First-principles data

| Crystal | Space group | Functional | CIE L* | a* (CIELAB colour) | CIE 1976 b* coordinate | C*ab |
|---|---|---|---|---|---|---|
| LaAlGe₂ | #63 | DFT-r2SCAN | 81 | 0.00 | 0.00 | 0.00 |
| W₂Mn₂Fe₂GaAl | #115 | DFT-r2SCAN | 78 | 2 | 3 | 3 |
| TiCoRuGe | F-43m | DFT-r2SCAN | 75 | -4 | -7 | 8 |
| InTi₄N₃ | #194 | DFT-r2SCAN | 83 | 0.00 | 10 | 10 |
| La₂PtGe₂ | #12 | DFT-r2SCAN | 73 | 0.00 | 5 | 5 |
| LiPuN₂ | #141 | DFT-r2SCAN | 60 | -2 | -1 | 2 |
| D019 ZrNi3 | P63/mmc | DFT-r2SCAN | 82 | 0.00 | -1 | 1 |
| BaLaNi₂As₂ | #164 | DFT-r2SCAN | 66 | 5 | 5 | 7 |